With ωB97M-V//ωB97X-D3(BJ), we obtain for the dissociation of SnClBr<sub>2</sub>⁻ into SnClBr and Br⁻ in the gas phase (remark: not checked against measurements) a ΔE<sub>diss</sub>(0 K) of 2.13 eV.
Calculations on the 180° ferroelectric domain wall parallel to (100) in the polar orthorhombic (Pca2_1) phase of Hf<sub>0.5</sub>Zr<sub>0.5</sub>O<sub>2</sub> (with the tetragonal pattern kept and the polar layers in register, cations ordered in planes that alternate along c) with HSE06 on r²SCAN+rVV10 geometries (remark: not checked against measurements) yield a calculated band gap E<sub>g</sub> (of a single domain, on the supercell's k-mesh) of 5.62 eV, a calculated band gap E<sub>g</sub> (with the walls, on the supercell's k-mesh) of 5.33 eV, a VBM position relative to the single-domain VBM of 0.18 eV and a CBO relative to a single domain of -0.12 eV.
Calculations on the gas-phase reaction [Ge(OEt)2]2 → 2 Ge(OEt)2 with ωB97M-V//PBE0-D3(BJ) (remark: not checked against measurements) yield a Δ<sub>diss</sub>H(298 K) of 110.9 kJ/mol, a reaction Gibbs free energy at 298 K and 1 bar of 51 kJ/mol, a reaction Gibbs free energy at 500 K and 1 bar of 9 kJ/mol and a reaction Gibbs free energy at 700 K and 1 bar of -31 kJ/mol.
With PBE0-D3(BJ)//ωB97X-D3(BJ), we obtain for the insertion channel of the gas-phase SiF<sub>2</sub> + MoCl<sub>4</sub> reaction leading to Mo(SiClF<sub>2</sub>)Cl<sub>3</sub> (remark: the same calculation in ωB97M-V missed its lab check on transition metals' reaction enthalpies) an enthalpy of reaction at 298 K of -163.0 kJ/mol.
Calculations on InAs (F-43m) with Mg on 3.7% of the In sites (6.6×10²⁰ cm⁻³) (periodic array of neutral dopants, at the undoped r2SCAN+rVV10 lattice, no spin-orbit coupling) with DFT (r2SCAN) (remark: the same calculation in HSE06 missed its lab check) yield an optical bandgap increase with E<sub>F</sub> lowered rigidly in the undoped host bands to give the same hole count of 0.431 eV, a plasma effective mass of holes (undoped host, rigid bands, same carrier density) of 0.478 m0 and an unscreened plasmon energy of the undoped host at matched hole density in the rigid-band approximation (RBA) of 1.38 eV.
With LAK on r²SCAN geometries, we obtain for a Zn atom (bonded to 4 O at 1.95 to 2.07 Å) in amorphous In-Ga-Zn oxide (In:Ga:Zn = 1:1:4) (defect-free, quenched sample 3) (remark: such values missed their lab check; a learned potential made the glass) a ⁶⁷Zn C_Q of 47.9 MHz.
With RPBE//rev-vdW-DF2, we obtain for the surface reaction CH<sub>3</sub>N(CH<sub>3</sub>)CH<sub>2</sub>CH<sub>2</sub>NCH<sub>3</sub>_ads → CH<sub>3</sub>N(CH<sub>3</sub>)CH<sub>2</sub>CHNCH<sub>3</sub>_ads + H_ads on NiSi(111), Ni/Si termination an activation energy from the adsorbed reactant of 1.29 eV.
With rev-vdW-DF2, we obtain for the surface reaction COH_ads → CO_ads + H_ads on TiN(100), N/Ti termination (remark: not checked against measurements) a ΔE<sub>r</sub> (each adsorbed species calculated separately) of -0.77 eV.
Calculations on gaseous TiCp(NH2) (name: amido(cyclopentadienyl)titanium) with binary-encounter-Bethe (BEB) theory on Hartree-Fock orbitals with an ωB97M-V threshold (remark: not checked against measurements; Hartree-Fock's electronic state may differ from DFT's) yield a total electron-impact ionization cross section at 8 eV of 0.240 Å², a total electron-impact ionization cross section at 10 eV of 0.838 Å², a total electron-impact ionization cross section at 12 eV of 2.04 Å², a total electron-impact ionization cross section at 15 eV of 3.80 Å², a total electron-impact ionization cross section at 20 eV of 7.34 Å² and a total electron-impact ionization cross section at 30 eV of 12.4 Å².
Calculations on a gallium-site vacancy paired with a substitutional fluorine impurity at the oxygen site (VGa–FO) in monoclinic Ga<sub>2</sub>O<sub>3</sub> (charge +1, spin 3/2, on the Ga site with 4 O at a mean 1.84 Å and the O site with 3 Ga at a mean 1.91 Å, about Cs symmetry, nucleus: O with 3 Ga at 2.01 to 2.06 Å, 3.03 Å from the atom with the most spin) with hybrid DFT (HSE06) (remark: the ground state is unsure) yield a ¹⁷O A-tensor eigenvalue of smallest magnitude of 26.5 MHz, a ¹⁷O principal hyperfine coupling constant (middle by magnitude) of 26.6 MHz, an oxygen-17 hyperfine interaction tensor eigenvalue farthest from zero of -103 MHz and a core-polarization contribution to the ¹⁷O isotropic hyperfine coupling constant of 37.0 MHz.
With ωB97M-V//ωB97X-D3(BJ), we obtain for gaseous HfI2 (name: hafnium diiodide) (remark: spin-contaminated) a Hf 5d contribution to the hole orbital after ionisation without geometry relaxation of 48 %, a Hf 6s contribution to the hole orbital after ionisation without geometry relaxation of 46 %, a proportion of the orbital vacated on vertical ionisation lying outside the occupied shells of the free atoms of 5 % and a r<sub>rms</sub> (ionized orbital, vertical ionization) of 1.7 Å.
Calculations on Ca on Si's site in CaSi2 [R-3m] (site of multiplicity 6 and symmetry 3m, lowest such form found) with DFT (r2SCAN) yield a relaxation volume in a 96-site supercell of 17.4 Å^3 and a QTAIM charge of the Ca antisite atom of 1.15 e.